{"formula": "CsTb2Ag3Se5", "sg": "Cmcm, No. 63", "case": "neutral Ag vacancy, silver chemical potential at its upper limit", "xc": "r2SCAN+rVV10", "formation energy [eV]": 0.58}
{"formula": "HfGeTe3", "sg": "Pnma, No. 62", "xc": "r2SCAN+rVV10", "density [g/cm³]": 6.65, "energy above competing phases [meV/atom]": 40, "cohesive energy [eV/atom]": 4.23}
{"formula": "CsWBr6", "sg": "I-4m2", "xc": "r²SCAN", "formation energy [eV per atom]": -0.98}
{"formula": "Ca7AgV8O16", "sg": "C2, No. 5", "xc": "HSE06", "density [g/cm³]": 4.74, "energy above competing phases [meV/atom]": 100}
{"formula": "TiNbB4", "sg": "P6/mmm, No. 191", "xc": "r²SCAN", "formation energy [eV per atom]": -0.95}
{"formula": "FeGaAl", "sg": "P4/nmm, No. 129", "case": "elements: metals", "xc": "r²SCAN", "energy of the cheapest swap of two unlike atoms [eV]": -0.06}
{"formula": "Sc3Rh3SiP2", "sg": "P-62m, No. 189", "xc": "r²SCAN", "formation energy [eV per atom]": -1.39}
{"formula": "ZrWMo", "sg": "Imma, No. 74", "xc": "r²SCAN", "volume [Å³ per atom]": 18.4}
{"formula": "beta-CdP2", "sg": "P43212", "case": "interstitial H", "xc": "r²SCAN", "binding energy of one added H atom [eV]": -1.42, "volume that one added H atom takes up [Å³]": 13.5, "change of the cell's net moment with one H atom added [μB]": 1}
{"formula": "Ba5Ge2N6", "sg": "C2/c, No. 15", "case": "Zn-on-Ge substitution", "xc": "r2SCAN, against HSE06's band edges", "defect's donor level, below the conduction-band bottom [eV]": 0.93, "defect's acceptor level, above the valence-band top [eV]": 1.33, "defect's deepest level, from the nearer band edge [eV]": 0.98}
{"formula": "Li2BaGeTe4", "sg": "I-42m, No. 121", "xc": "r²SCAN", "calculated least direct gap [eV]": 0.54}
{"formula": "Mo5Ge3", "sg": "I4/mcm, No. 140", "case": "neutral Mo vacancy", "xc": "r²SCAN", "change of the net moment by a vacancy [μB]": 0.00}
{"formula": "Ti2Ta3B6(001) slab", "sg": "Amm2, No. 38", "case": "slab: large", "xc": "BEEF-vdW, on RPBE's structures", "adsorption energy of O by BEEF-vdW [eV]": -2.39}
{"formula": "CuGeAsTe", "sg": "R3m, No. 160", "case": "O interstitial defect", "xc": "r2SCAN+rVV10", "binding energy of one added O atom [eV]": 1.78, "volume that one added O atom takes up [Å³]": -2.4, "change of the cell's net moment with one O atom added [μB]": 0.00}
{"formula": "Li3MgPt2", "sg": "Pmm2, No. 25", "xc": "r2SCAN+rVV10", "calculated band gap [eV]": 0.00}
{"formula": "GeSi2H", "sg": "P-3m1, No. 164", "xc": "HSE06", "volume [Å³ per atom]": 20.4}